{"compound": "Ga-Zn-O in the amorphous phase (Ga:Zn at. ratio 1:2)", "system": "O atom (bonded to 1 Ga and 2 Zn; 3.73 Å from the defect) at an O vacancy (charge +2; the missing O was bonded to 1 Ga and 2 Zn; nearest metals Ga at 1.9 Å, Zn at 2.6 Å, Zn at 3.0 Å, Ga at 3.0 Å and Zn at 3.6 Å)", "method": "HSE06 on r2SCAN geometries", "remark": "such values missed their lab check; a learned potential made the glass", "¹⁷O C_Q [MHz]": 5.37}
{"compound": "In-Ga-O in the amorphous phase (In:Ga at. ratio 2:1)", "system": "O atom (neighbours In at 2.02 Å (which has 5 O), In at 2.05 Å (5 O), In at 2.19 Å (6 O); 2.14 Å from the defect) at an O vacancy (charge +2; the missing O was bonded to 4 In; nearest metals In at 2.3 Å, In at 2.3 Å, In at 2.5 Å, In at 2.7 Å and Ga at 3.8 Å), broadening width 1 eV, energies corrected to reproduce the experimental peak in ZnO", "method": "LAK with a full core hole on r2SCAN geometries", "remark": "such values missed their lab check; a learned potential made the glass", "O K-edge onset energy (σ = 0.25 Mb) [eV]": 531.26, "centre of gravity of the oxygen K-edge X-ray absorption spectrum over 528–548 eV [eV]": 538.39, "position of the 1st of 3 absorption peaks at the O K edge [eV]": 533.2, "E_peak (O K-edge XAS, 2nd of 3 peaks) [eV]": 536.5, "position of the 3rd of 3 oxygen K-edge X-ray absorption peaks [eV]": 541.7}
{"compound": "polar orthorhombic (Pca21) Hf₀.₅Zr₀.₅O₂ with Zn on 3.12% of the cation sites and compensating vacancies on 1.56% of the O sites", "system": "(001)-oriented film at 0% epitaxial strain, biaxial, one Zr₁₆Hf₁₅ZnO₆₃ special quasirandom structure, uniform switching through the Pbcm phase, oxygen ions passing through the cation planes", "method": "DFT (LDA)", "remark": "the same calculation in r2SCAN+rVV10 missed its lab check; real films switch at far lower fields", "intrinsic coercive field from the maximum slope of the switching path, forward [MV/cm]": 16.3, "theoretical intrinsic coercivity from the steepest slope of the polarization-reversal path, backward [MV/cm]": 16.3}
{"compound": "free-standing (-111) slab of monoclinic (P21/c) HfO₂ with 6 cation layers", "system": "bare slab, 1 Be_Hf + 1 V_O per 44 Å² cell, Be in the 2nd cation layer", "method": "r2SCAN+rVV10", "remark": "this method missed its lab check; includes a move of the O vacancy to the surface", "segregation energy of Be from the film's middle, negative if favorable [eV per Be]": -0.681}